Calculated properties

DFT-r2SCAN predicts that orthorhombic barium lanthanum copper silicide BaLaCuSi<sub>3</sub> in Fmmm has a reflectance (450 nm) of 42 %, a reflectance (550 nm) of 46 %, a reflectance (633 nm) of 41 % and a reflectance (650 nm) of 40 %.
r2SCAN+rVV10 gives orthorhombic Ba-Cu-Bi compound BaCuBi<sub>2</sub> in Cmcm a reflectance (450 nm) of 44 %, a reflectance (550 nm) of 42 %, a reflectance (633 nm) of 46 % and a reflectance (650 nm) of 47 %.